Task: estimate the DD-r²SCAN + one-dimensional multiphonon theory with HSE06 coupling result for Ti_Hf in ferroelectric orthorhombic HfO₂ (M_tot = 2 μ_B at q = +2, M_tot = 1 μ_B at q = +1) (remark: the same atoms are lower as another defect; from an extrapolated curve; such values missed their lab check badly, and real capture can be far faster).
Answer: hole trapping cross-section at room temperature, direct multiphonon mechanism, trap charge +1 before capture 1.2e-16 cm²